Calculated properties

Task: estimate the DFT (PBEsol) result for a (11$\bar{2}$0) slab of ordered Mg$_{0.5}$Zn$_{0.5}$O (#166) (9.0 Å thick film).
Answer: valence band maximum below the vacuum level 4.85 eV

Q: What does r2SCAN meta-GGA give for a (11$\bar{2}$0) slab of rhombohedral Al$_{4}$C$_{3}$ (6.6 Å thick film)?
A: The valence band maximum below the vacuum level is 4.87 eV.

Task: estimate the SCAN result for a (010) slab of In$_{3}$PAsSb (#8) (6.5 Å thick film).
Answer: valence band maximum below the vacuum level 5.05 eV

Task: estimate the DFT-LDA result for a (11$\bar{2}$0) slab of Al$_{3}$P$_{2}$As (#156) (3.9 Å thick film).
Answer: valence band maximum below the vacuum level 6.05 eV

Q: What does HSE06 hybrid DFT give for the (110) surface of BeTe (F-43m) (11.9 Å film)?
A: The valence band maximum below the vacuum level is 5.72 eV.

Q: What does PBE+D3 give for a (110) slab of MgTe (#216) (16.1 Å thick film)?
A: The valence band maximum below the vacuum level is 5.06 eV.

Q: What does rev-vdW-DF2 give for a sheet of Hf3ZrSe8 (C2/m) (2 layers)?
A: The valence band maximum below the vacuum level is 5.71 eV.

Experiment gives AlN (P63mc) an ionisation energy of 9.5 eV (air-exposed epitaxial film, unchanged after sputter and anneal, synchrotron ARUPS).
Q: What does SCAN give for a (0001) slab of layered hexagonal AlN (#194) (10.5 Å thick film)?
A: The valence band maximum below the vacuum level is 5.55 eV.

Q: What does DFT (PBE) give for a (11$\bar{2}$0) slab of CuPt-ordered In$_{0.5}$Al$_{0.5}$P (8.1 Å thick film)?
A: The valence band maximum below the vacuum level is 5.54 eV.

Task: estimate the HSEsol result for the (110) surface of CaCl2 (Fm-3m) (9.4 Å film).
Answer: valence band maximum below the vacuum level 7.24 eV

Task: estimate the WC result for a (0001) slab of AuCu$_{3}$O$_{2}$ (#166) (8.7 Å thick film).
Answer: valence band maximum below the vacuum level 5.51 eV

Task: estimate the DFT (PBE) result for the (110) surface of LiMgAs (F-43m) (8.8 Å film).
Answer: valence band maximum below the vacuum level 4.54 eV